Simulation summary

- B₂Al₄N₅P (P3m1): DFT-PBEsol ΔEf -0.79 eV per atom